Computed values

Task: estimate the DFT (LDA) result for CaCuAl (space group P4/nmm).
Answer: volume 19.5 Å³/atom

Q: What does DFT (r2SCAN) give for HfHgTe2 (space group R-3m, rhombohedral)?
A: The volume is 37.6 Å³/atom.

Task: estimate the PBEsol+U result for NaZn2GaO4 (space group I-42m, tetragonal).
Answer: volume 11.7 Å³/atom

Task: estimate the DFT (PBEsol) result for MgCdSn2P2As2 (space group P1, triclinic) (+3% uniaxial strain along [100]).
Answer: volume 26.5 Å³/atom

Q: What does DFT (r2SCAN) give for LaY3GePTe2 (space group Pm, monoclinic)?
A: The volume is 28.1 Å³/atom.

Q: What does PET-MAD-S 1.6 (machine-learned potential) give for Ca2Cd2AsS2Cl (space group Imm2)?
A: The volume is 24.2 Å³/atom.

Q: What does DFT (PBEsol) give for CaYCuSi (space group F-43m)?
A: The volume is 20.8 Å³/atom.

Q: What does LDA+SOC give for Hf2GaB6 (space group P6/mmm, hexagonal)?
A: The volume is 9.4 Å³/atom.

Q: What does DFT (PBEsol) give for Au4Sn (space group I-42m)?
A: The volume is 21.1 Å³/atom.

Q: What does DFT (PBEsol) give for SrCo2As2 (space group I4/mmm)?
A: The volume is 17.4 Å³/atom.

Q: What does DFT (PBEsol) give for SnSi5C6 (space group C222)?
A: The volume is 11.1 Å³/atom.

Task: estimate the vdW-DF2 result for YSn3Sb4 (space group Pm-3m, cubic).
Answer: volume 33.9 Å³/atom

Q: What does vdW-DF3-opt2 give for Al8P7As (space group F-43m, cubic)?
A: The volume is 21.1 Å³/atom.

Task: estimate the DFT (PBEsol) result for RbPN2 (space group Fd-3m, cubic).
Answer: volume 13.1 Å³/atom

Task: estimate the DFT (PBEsol) result for In6SbAs5 (space group Cm, monoclinic).
Answer: volume 29.6 Å³/atom

Q: What does DFT (r2SCAN) give for fergusonite LuNbO4 (+2% biaxial strain in the (001) plane)?
A: The volume is 12.1 Å³/atom.